NbIr (P2/m); HISS; calculated band gap 0.0 eV; vs experiment: NbIr (phase not stated): band gap 0 eV (a metal, no gap)